1. KRb2InCl6 (R-3), on the lattice of Cs2KInCl6: DFT-PBEsol minimum optical phonon frequency ω_min at the Γ point (imaginary modes negative) 42.51 cm-1, orientationally averaged electronic relative permittivity εr,∞ 2.620, directionally averaged long-wavelength refractive index 1.619, optical anisotropy Δn (ne − no) 0.017
2. K2Ba2GaBO6 (Cm): PBEsol+D3(BJ) (remark: doubtful) orientationally averaged effective hole mass (harmonic average) 4.850 m_0